Computed values

With r2SCAN+rVV10, we obtain for a surface Si atom (bonded to 4 Ni and Si, and to Cl and W of the adsorbate; 0.1 Å above the adsorbate-free surface's top heavy atom) beside intact adsorbed WCl5 on clean NiSi(010) surface (indexed in Pnma with b as the shortest axis) (areal coverage of 0.89 per square nanometer) (remark: the thin slab distorts; the surface is metastable, as it has a lower form; at best metastable, as a reacted form is lower) a shortest Si–Ni bond length of 2.29 Å, a largest bonded Si–Ni distance of 2.41 Å, an interatomic distance between bonded Si atoms of 2.44 Å, a surface–adsorbate Si–Cl bond length of 2.22 Å and a surface–adsorbate Si–W bond length of 2.79 Å.